Q: What does DFT-r2SCAN give for the (11-20) surface plane of MoCr7 intermetallic (R-3m, no. 166)?
A: The surface energy is 2.71 J/m2.

Task: estimate the DFT-r2SCAN result for the (101) surface plane of potassium barium tungsten oxide (KBa7W8O32) (I-4, no. 82).
Answer: surface energy 0.52 J/m2

Task: estimate the r2SCAN+rVV10 result for the (010) surface plane of Sc5Sb4Se (Immm, no. 71).
Answer: surface energy 0.69 J/m2

Q: What does DFT-r2SCAN give for the (001) surface of FeB-type LaSi (Pnma)?
A: The surface energy is 0.94 J/m2.

Q: What does r2SCAN+rVV10 give for the (11-1) surface of SrPb7Ti12O32 (Cm)?
A: The surface energy is 0.85 J/m2.

Q: What does DFT-r2SCAN give for the (100) surface plane of zirconium ruthenium carbide (ZrRu3C) (Pm-3m, no. 221)?
A: The surface energy is 2.58 J/m2.

Task: estimate the r2SCAN+rVV10 result for the (10-10) surface plane of NiAs-type vanadium phosphide (P63/mmc, no. 194).
Answer: surface energy 1.86 J/m2

Task: estimate the DFT-r2SCAN result for the (001) surface of TbScS3 (Pnma).
Answer: surface energy 0.87 J/m2

Task: estimate the DFT-r2SCAN result for the (321) surface plane of Ba2AuBi intermetallic (Fm-3m, no. 225).
Answer: surface energy 0.50 J/m2

Task: estimate the DFT-r2SCAN result for the (20-25) surface plane of yttrium cobalt silicide (Y2Co3Si) (R-3m, no. 166).
Answer: surface energy 1.39 J/m2

Task: estimate the DFT-r2SCAN result for the (011) surface of TaO2 (P21/c).
Answer: surface energy 1.33 J/m2

Q: What does DFT-r2SCAN give for the (043) surface plane of iron aluminum silicide (Fe3Al2Si4) (Cmcm, no. 63) (non-spin-polarized)?
A: The surface energy is 2.11 J/m2.

Task: estimate the r2SCAN+rVV10 result for the (113) surface plane of carbon disulfide (CS2) (Cmce, no. 64).
Answer: surface energy 0.11 J/m2

Q: What does r2SCAN+rVV10 give for the (230) surface of ZnIn2GeN4 (Pc) (remark: may be polar)?
A: The surface energy is 1.79 J/m2.

Task: estimate the DFT-r2SCAN result for the (20-23) surface plane of Pd2HfGa intermetallic (P63/mmc, no. 194).
Answer: surface energy 1.80 J/m2

Task: estimate the DFT-r2SCAN result for the (100) surface plane of thorium tantalum oxide (ThTa2O7) (Cmcm, no. 63).
Answer: surface energy 0.69 J/m2

Q: What does DFT-r2SCAN give for the (231) surface plane of TiAu4 intermetallic (I4/m, no. 87)?
A: The surface energy is 1.28 J/m2.

Q: What does r2SCAN+rVV10 give for the (111) surface plane of gold rhodium telluride (AuRhTe4) (C2/m, no. 12)?
A: The surface energy is 0.60 J/m2.

Q: What does r2SCAN+rVV10 give for the (101) surface of Ag2Al2TeSe3 (C2)?
A: The surface energy is 0.54 J/m2.

Q: What does DFT-r2SCAN give for the (40-1) surface plane of Zn2Si2SbP3 (C2, no. 5)?
A: The surface energy is 0.83 J/m2.

Q: What does DFT-r2SCAN give for the (11-3) surface of Ca3TeO6 (P21/c)?
A: The surface energy is 1.34 J/m2.

Q: What does DFT-r2SCAN give for the (11-1) surface plane of Ag7Te2Se2 (Cm, no. 8)?
A: The surface energy is 0.26 J/m2.

Task: estimate the DFT-r2SCAN result for the (10-10) surface plane of scandium zinc nitride (Sc2ZnN) (P63/mmc, no. 194).
Answer: surface energy 1.04 J/m2

Task: estimate the DFT-r2SCAN result for the (230) surface of Cu2CdSiSe4 (Pmn21) (remark: perhaps lowered by a distortion).
Answer: surface energy 0.30 J/m2

Q: What does RPBE give for the (110) surface plane of padmaite (BiPdSe)?
A: The surface energy is 0.43 J/m2.

Q: What does DFT-r2SCAN give for the (10-12) surface of PdBi (P63/mmc)?
A: The surface energy is 0.76 J/m2.

Q: What does r2SCAN+rVV10 give for the (001) surface plane of SbAs3Te6 (P21/m, no. 11)?
A: The surface energy is 0.21 J/m2.

Q: What does DFT-r2SCAN give for the (20-21) surface plane of Hf3GeN2 (P63/mmc, no. 194)?
A: The surface energy is 1.75 J/m2.

Task: estimate the DFT-r2SCAN result for the (21-31) surface plane of titanium selenide (Ti3Se4) (P63/m, no. 176).
Answer: surface energy 0.66 J/m2

Task: estimate the DFT-r2SCAN result for the (10-2) surface of V3CrC (C2/m) (no spin).
Answer: surface energy 2.99 J/m2

Task: estimate the r2SCAN+rVV10 result for the (103) surface of Ag2CuSbTe4 (I-42m).
Answer: surface energy 0.41 J/m2

Task: estimate the r2SCAN+rVV10 result for the (201) surface plane of zirconium silicide (Zr3Si) (P42/n, no. 86).
Answer: surface energy 2.19 J/m2